rhombohedral Zn2HfSnO6 (R3, rhombohedral), under biaxial strain of -1.2% in the (11-20) plane
functional: PBEsol
elastic strain energy: 3.154 meV atom⁻¹
mean in-plane stress σ_∥ (positive = tensile): -3.572 GPa

rutile TiO2 (P4_2/mnm, tetragonal), under biaxial strain of +0.5% in the (001) plane
functional: PBEsol
elastic strain energy: 0.462 meV atom⁻¹
mean in-plane stress σ_∥ (positive = tensile): 1.804 GPa

NiO (Fm-3m), -1.2% biaxial strain in the (001) plane
functional: rigid-ion Morse (force field)
remark: not the ground state
elastic strain energy: 3.365 meV atom⁻¹
mean in-plane stress σ_∥ (positive = tensile): -5.052 GPa

orthorhombic BaCaGa4O8 (Imm2, orthorhombic), under biaxial strain of -1% in the (001) plane
functional: PET-OMAD-S (machine-learned potential)
elastic strain energy: 1.424 meV atom⁻¹
mean in-plane stress σ_∥ (positive = tensile): -1.662 GPa

Cr3Ru3P2 (Pm), +1% biaxial strain in the (010) plane
functional: PET-MAD-S 1.6 (machine-learned potential)
elastic strain energy: 3.569 meV atom⁻¹
mean in-plane stress σ_∥ (positive = tensile): 4.517 GPa

Pb6HgZnSe8 (P2/m), -1.2% biaxial strain in the (001) plane
functional: GFN1-xTB (tight binding)
elastic strain energy: 1.981 meV atom⁻¹
mean in-plane stress σ_∥ (positive = tensile): -1.044 GPa

Cd4Hg4S7Se (Pm), +1% biaxial strain in the (001) plane, other dimensions held
functional: PBEsol
elastic strain energy: 2.004 meV atom⁻¹
mean in-plane stress σ_∥ (positive = tensile): 1.259 GPa

double perovskite Ba2FeWO6 (Fm-3m, cubic), under biaxial strain of +1% in the (001) plane
functional: CHGNet 0.3.0 (machine-learned potential)
elastic strain energy: -0.396 meV atom⁻¹
mean in-plane stress σ_∥ (positive = tensile): -0.015 GPa

monoclinic GeSiN2O (P2_1, monoclinic), +1% [010] uniaxial strain
functional: PBEsol
elastic strain energy: 0.896 meV atom⁻¹
uniaxial stress σ (positive in tension): 2.558 GPa

orthorhombic Ni3B (Pnma, orthorhombic), under uniaxial strain of +2.4% in the [010] direction, other dimensions fixed
functional: PET-OMat-S (machine-learned potential)
elastic strain energy: 5.080 meV atom⁻¹
uniaxial stress σ (positive in tension): 6.968 GPa

tetragonal LaCuOSe (P4/nmm, tetragonal), under biaxial strain of +1% in the (110) plane
functional: PBE
elastic strain energy: 1.077 meV atom⁻¹

monoclinic Ag2CuSn (P2_1/m, monoclinic), under biaxial strain of -2.4% in the (001) plane
functional: PET-OMat-S (machine-learned potential)
elastic strain energy: 2.902 meV atom⁻¹
mean in-plane stress σ_∥ (positive = tensile): -0.914 GPa

orthorhombic Pb2MgSSe2 (Immm, orthorhombic), under biaxial strain of +1% in the (010) plane
functional: PBEsol
elastic strain energy: 2.292 meV atom⁻¹
mean in-plane stress σ_∥ (positive = tensile): 1.474 GPa

tetragonal Bi2O2Se (I4/mmm, tetragonal), -4.5% [001] uniaxial strain
functional: PBE+D3(BJ)
elastic strain energy: 13.65 meV atom⁻¹
uniaxial stress σ (positive in tension): -5.202 GPa

monoclinic MgZn7O8 (C2/m, monoclinic), +1% biaxial strain parallel to (001), zero out-of-plane strain
functional: PBEsol
elastic strain energy: 2.179 meV atom⁻¹
mean in-plane stress σ_∥ (positive = tensile): 3.909 GPa

paraelectric LiNbO3 (R-3c), -3% biaxial strain in the (0001) plane
functional: rev-vdW-DF2
elastic strain energy: 17.53 meV atom⁻¹
mean in-plane stress σ_∥ (positive = tensile): -8.946 GPa

orthorhombic HfZrW2P4 (Pmm2, orthorhombic), under biaxial strain of -1.5% in the (010) plane
functional: CHGNet 0.3.0 (machine-learned potential)
elastic strain energy: 3.667 meV atom⁻¹
mean in-plane stress σ_∥ (positive = tensile): -2.291 GPa

monoclinic TiSi2O6 (C2, monoclinic), under biaxial strain of -0.75% in the (001) plane
functional: r²SCAN+D3(BJ)
elastic strain energy: 0.338 meV atom⁻¹
mean in-plane stress σ_∥ (positive = tensile): -0.525 GPa

tetragonal LaVO4, under biaxial strain of -1% in the (100) plane
functional: PET-OMat-S (machine-learned potential)
elastic strain energy: 2.600 meV atom⁻¹
mean in-plane stress σ_∥ (positive = tensile): -2.740 GPa

ZrTaW4N6 (P3m1), +1% biaxial strain in the (0001) plane
functional: MACE-MPA-0 (machine-learned potential)
elastic strain energy: 1.688 meV atom⁻¹
mean in-plane stress σ_∥ (positive = tensile): 2.593 GPa

rhombohedral V2CO (R-3m, rhombohedral), +2% biaxial strain parallel to (0001), zero out-of-plane strain
functional: PBE
remark: doubtful: it includes the strain energy of another functional's geometry
elastic strain energy: -4.222 meV atom⁻¹

monoclinic InGa5N6 (Cm, monoclinic), +1% biaxial strain parallel to (001), zero out-of-plane strain
functional: SevenNet-0 (machine-learned potential)
elastic strain energy: 2.916 meV atom⁻¹
mean in-plane stress σ_∥ (positive = tensile): 3.691 GPa

rhombohedral Ti2CSi (R-3m, rhombohedral), +1.5% biaxial strain parallel to (10-10), zero out-of-plane strain
functional: MACE-MPA-0 (machine-learned potential)
elastic strain energy: 6.343 meV atom⁻¹
mean in-plane stress σ_∥ (positive = tensile): 5.009 GPa

K3S2O (P3), -0.8% biaxial strain in the (0001) plane
functional: PBE
elastic strain energy: 0.510 meV atom⁻¹
mean in-plane stress σ_∥ (positive = tensile): -0.315 GPa